tetragonal BaLuCuFeO₅ [P4mm, No. 99], +1.5% uniaxial strain along [110], other dimensions held | DFT (PBEsol) (remark: not the ground state) | net spin moment: 0.48 Bohr magnetons per atom
monoclinic NaMn₃O₆ [C2/m, No. 12] | LDA+U | net spin moment: 1.00 Bohr magnetons per atom
hexagonal TiCoSn [P6̄2m, No. 189] | r2SCAN meta-GGA | net spin moment: 0.19 Bohr magnetons per atom [experiment: TiCoSn (C1_b half-Heusler, F-43m): saturation moment per atom = 0.119 μB]
α-MnMoO4-type CrVO₄ | PBE0 | net spin moment: 0.50 Bohr magnetons per atom
hexagonal MnWP₂ [P6₃/mmc, No. 194] | HSE06 hybrid DFT | net spin moment: 0.66 Bohr magnetons per atom
rhombohedral RuGaCl₆ [R3̄, No. 148], -3% biaxial strain in the (0001) plane | HSE06 hybrid DFT | net spin moment: 0.12 Bohr magnetons per atom
tetragonal Fe₂ZnSi [P4/mmm, No. 123] | DFT-LDA | net spin moment: 0.32 Bohr magnetons per atom
rhombohedral H₄MnAs₃NS₆ [R3, No. 146], +1.5% biaxial strain in the (0001) plane | r2SCAN0 | net spin moment: 0.33 Bohr magnetons per atom
rhombohedral Co₄Ag₃ [R3̄m, No. 166] | r2SCAN meta-GGA | net spin moment: 1.08 Bohr magnetons per atom
cubic Mn₂CoPb [F4̄3m, No. 216] | vdW-DF2 | net spin moment: 2.02 Bohr magnetons per atom
RbCeS2 [R-3m], +6.75% shear strain between [11-20] and [0001] | mTASK | net spin moment: 0.25 Bohr magnetons per atom
bcc Fe [Im-3m], +1% biaxial strain in the (110) plane | LDA (VWN) | net spin moment: 2.08 Bohr magnetons per atom [experiment: unstrained Fe (bcc, Im-3m): saturation moment per atom = 2.2 μB (0 K)]
tetragonal MoTlOF₂ [P4/mmm, No. 123], P4/mmm order | HSE06 hybrid DFT (remark: doubtful: the k-mesh, or the interpolation on it, may be too coarse) | net spin moment: 0.14 Bohr magnetons per atom
tetragonal Au₂CoSn [P4/mmm, No. 123] | DFT-LDA | net spin moment: 0.34 Bohr magnetons per atom
tetragonal Ti₃WRu₃Co [P4mm, No. 99] | MS-B86bl | net spin moment: 0.25 Bohr magnetons per atom
monoclinic Pt₂NiCo₃ [C2/m, No. 12] | TASK | net spin moment: 1.24 Bohr magnetons per atom